Computed values

formula	space group	case	functional	remark	result
HBr* → Br* + H* on Al3Sc(111) (Al/Sc-terminated) with 8.6 Br/nm² preadsorbed	-	simulation cell of 1.16 nm² in the surface plane	RPBE//rev-vdW-DF2	not checked against measurements	ΔrE for separately adsorbed species 0.24 eV
amorphous SiO_x network with stoichiometry x = 1.5 (represented by Si44O66)	-	reaction Si-O + HCl → Si-Cl + H-O of one molecule with one Si-O bond, at a typical bond of length 1.63 Å, where the Si under attack has 3 O and 1 Si neighbors and the departing O has 2 Si, at 146° to the bond	PBE0-D3(BJ) on r2SCAN+rVV10 geometries	the glass is a bond-switching model	theoretical Eg(Γ) before the molecule arrives 4.65 eV; theoretical cell bandgap at the Γ point with the molecule adjacent, prior to reaction 4.62 eV
hafnon (HfSiO4)	-	hafnium–oxygen divacancy, charge 0, atom: Hf with 7 O at 1.97 to 2.22 Å, 3.7 Å from the defect	HSE06 ΔSCF on r2SCAN geometries	such values missed their lab check, which had only other elements; the frozen core may make Hf's shifts 10 to 20% too large	Hf 4f core-level binding energy shift from the defect-free crystal -0.34 eV
SiF4 on the unpassivated, Ti-terminated (111) surface of TiN	-	molecularly adsorbed at 1.08 per nm²	r2SCAN+rVV10	the slab's magnetism is unchecked; the slab's magnetism is probably much exaggerated; at best metastable, as a reacted form is lower in r2SCAN+rVV10	sum of the net atomic Bader charges over the adsorbate -1.49 e; adsorbate-induced work function change 0.34 eV; absolute Hirshfeld spin moment of the adsorbate 0.21 Bohr magnetons
Si(111), with one CH3 on each top Si atom	-	O atom (in HO2Ru; bonded to Ru, and to 2 Si of the surface) of reacted RuO4 (split into HORu (with H from the slab, on C) and 3 × O (on Si)), coverage 0.87 per nm²	r2SCAN on r2SCAN+rVV10 geometries	other products may be lower	Q_Bader of O (ground state) -1.58 e; QTAIM charge of O in the presence of the core hole, including the hole's charge -0.98 e; Bader electron gain ΔN of the adsorbate in response to core ionization (overestimates the transferred charge) 0.33
α-SnO	P4/nmm	vacancy of Sn next to interstitial H, charge -1, C1 but nearly Cs symmetry, local vibrational mode: the 3rd highest of 3, a bend or wag of H across its bond to O	r²SCAN	-	harmonic vibrational frequency 729 cm^-1; harmonic vibrational frequency of the deuterated defect (H → D) 555 cm^-1; harmonic LVM frequency with one ¹⁶O located 0.97 Å from the defect H replaced by ¹⁸O 726 cm^-1
hydroxylated (101) face of α-cristobalite SiO2 with 4.9 OH nm⁻² present as single silanols	-	band of the twist of CH2 bonded to C and N (2 modes per cell) at the reacting site after the step O-H* + SiMe3(NEt2) → O-SiMe2(NEt2)* + CH4, lateral cell size 1.6 nm²	rev-vdW-DF2	not checked against measurements; the product may have lower forms	IR intensity per cell with the field normal to the surface 14 km/mol
amorphous In2O3 (a-In2O3)	-	O atom (neighbours In at 2.13 Å (which has 6 O), In at 2.15 Å (6 O), In at 2.21 Å (6 O), In at 2.46 Å (6 O)), defect-free, melt-quenched sample 7, broadened by 1 eV, energy scale aligned to the experimental peak of ZnO	r2SCAN with a full core hole	not checked against measurements; a learned potential made the glass	O K-edge XAS peak cross-section (1st of 3 peaks) 1.15 Mb; O K-edge XANES peak height (absolute cross section, 2nd of 3 peaks) 0.88 Mb; σ_abs at the 3rd of 3 O K-edge peaks 0.32 Mb
aqueous cleavage of the Ti-N bond of Ti(OH)3-NHTi(OH)3 (a cluster model of the oxidised surface of a nitride of Ti) by two HF	-	1 M pre-complexed etchant, +3 explicit H2O, new metal-ligand bond forms first	ωB97M-V/SMD//B3LYP-D4	this method missed its lab check; includes the metal's uptake of water; the metal may hold too few waters; forms with a further bridge, which can be much lower, were left out	ΔG of the reactant complex vs. separated reactants (25 °C) -58.5 kJ/mol; ΔG(separated reactants → transition state 2) for forming the Ti–F bond at 25 °C -66.8 kJ/mol; Gibbs free energy of the second intermediate (bond intact, new non-water ligand on the metal) relative to the separated reactants at 25 °C -114.1 kJ/mol; TS3 free energy vs. free reactants (Ti-N bond rupture, 25 °C) -80.5 kJ/mol
gaseous Mo(PH3)	-	name: (phosphine)molybdenum	B2GP-PLYP-D3(BJ)//ωB97X-D3(BJ)	not checked against measurements; a species has a lower, rearranged form	adiabatic electron affinity (anion is a weakly bound complex of fragments) 0.45 eV
hydroxylated (0001) slab of hexagonal La2O3 bearing 10.0 OH per square nanometer of surface	-	reaction O-H* + O-Ta(NMe2)4* → (O)2Ta(NMe2)3* + HNMe2 (later ligand exchange; following O-H* + Ta(NMe2)5 → O-Ta(NMe2)4* + HNMe2; the grafted Ta is bonded to one O of the surface), 1.20 nm² slab cell	rev-vdW-DF2//r2SCAN+rVV10	r2SCAN+rVV10 missed its lab check on barriers; the path ends above the lowest product, and the step's own rise may be far lower	overall energy barrier including desorption (largest rise from any state to a later one) 0.88 eV
indium zinc oxide (amorphous, 2 In per 1 Zn)	-	O atom (bonded to 2 In and 1 Zn; 3.17 Å from the defect) at interstitial H (charge -1; as H on metal; nearest metals Zn at 1.7 Å, In at 2.1 Å, In at 3.0 Å, Zn at 3.3 Å and In at 3.9 Å)	LAK on r2SCAN geometries	such values missed their lab check; a learned potential made the glass; usually not the lowest form at this charge	¹⁷O C_Q 4.97 MHz
the reaction AlH2(acac)* → AlH2* + acac* on Ir(111)	-	acac: acetylacetonate	harmonic transition-state theory on optB88-vdW//rev-vdW-DF2	the same calculation in rev-vdW-DF2 missed its lab check on barriers; a bond is so stretched that an adsorbate may be little more than its pieces; the barrier may be far too high, as the path may not begin at the reactant's lowest pose	200 °C forward rate constant, log10(k/s⁻¹) -14.6; 300 °C forward rate constant, log10(k/s⁻¹) -10.1; 400 °C forward rate constant, log10(k/s⁻¹) -6.9; log10 of the reverse rate constant in s⁻¹ at 300 °C, per site at unit coverages 4.6
indium zinc oxide (amorphous, 1 In per 3 Zn)	-	18 In atoms, defect-free, melt-quenched sample 6	r²SCAN	such values missed their lab check, which had only other elements; a learned potential made the glass	average absolute nuclear quadrupole coupling constant C_Q of ¹¹⁵In across all sites 185 MHz; site-averaged magnitude of the ¹¹⁵In NMR quadrupolar coupling C_Q (9 sites with 5 O in the first coordination shell) 159 MHz; site-averaged magnitude of the ¹¹⁵In NMR quadrupolar coupling C_Q (8 sites with 6 O in the first coordination shell) 201 MHz
cubic GaAs	-	boron-on-gallium substitution paired with an oxygen-on-arsenic substitution, charge 0, spin 1/2, about C3v symmetry, nucleus: B with 3 As at 2.06 Å, part of the defect and with the most spin	HSE06	this charge is never the stable one	e²qQ/h for ¹¹B 0.20 MHz; electric field gradient asymmetry parameter 0.00; net unpaired spin inside the atomic Voronoi polyhedron 0.604 electrons; net s-electron spin within the atom's projector augmented-wave sphere 0.034 electrons; l = 1 component of the spin population in the atom's PAW sphere 0.254 electrons
the reaction AlH(CH3)2* → Al(CH3)2* + H* on Al-terminated Al3Ta(110) precovered with 7.2 Br per nm²	-	1.4 nm² cell	optB88-vdW//rev-vdW-DF2	the same calculation in rev-vdW-DF2 missed its lab check on clean surfaces' barriers; the surface itself rearranges; the layer rearranges into a lower form than its reference; the layer has a lower arrangement that the search missed; the barrier may be too high, as the path starts above the reactants' lowest state; the saddle has no imaginary mode on a rigid slab; counts from the reactant's rearranged layer; the top may be too high, as its layer is in a higher form than the reactant's; may include a further rebuilding of the surface	activation energy (Ea) relative to the adsorbed reactant state 1.27 eV